First-principles data

| compound | symmetry | case | method | calculated band gap [eV] |
|---|---|---|---|---|
| Sr2LaRh | R3m | - | DFT-HSE06 | 0.0 |
| Cu2Sn3 | P63/mmc | (0001) surface, 6.3 Å film | DFT-HSE06 | 0.0 |
| Zr6VGa2 | P-62m | - | DFT-PBEsol | 0.0 |
| Ba3MgZn5Sb6 | P31m | - | DFT-HSE06 | 0.5 |